DFT results

Ge4SiC [P3m1], -1% biaxial strain in the (0001) plane by DFT-PBEsol => volume 18.2 Å³ per atom
Cd$_2$STe$_3$Zn$_2$ [#160], at the lattice parameters of Mg$_2$Zn$_2$STe$_3$ by DFT-r2SCAN => bulk modulus 53 GPa
AgCaTe$_2$ [#123] by WC => volume 27.5 Å³ per atom
Hf$_3$NiPt$_2$Si$_3$ [#156] by DFT-r2SCAN => elastic Debye temperature 340.1 K
Hf$_2$W$_7$ [#164], -3% biaxial strain parallel to (0001) by DFT-r2SCAN => volume 16.4 Å³ per atom
Sn5C4O [R-3m] by optB88-vdW (remark: doubtful: it includes the strain energy of another functional's geometry) => energy of formation 0.71 eV per atom
GeMgSe$_3$Zn [#156], at 0.5 GPa by SCAN+rVV10 => calculated band gap 0.17 eV
Cu$_4$In$_2$SbSn [#6] by DFT-PBEsol => energy of formation 0.03 eV per atom
CaPbTe$_2$ [#123] by SG4 => volume 32.3 Å³ per atom
LuSi$_2$Zr [#38] by MS-B86bl => calculated band gap 0.00 eV
GePb$_2$Te$_4$Zn [#65] by PET-OMat-S (machine-learned potential) => energy of formation -0.19 eV per atom
Ca$_2$Co$_2$Cu [#71] by PBEsol+DMFT => largest lasting moment of a d shell in the paramagnet 0.716 μB, largest instantaneous moment of a d shell 1.460 μB, mass enhancement of the quasiparticles 2.112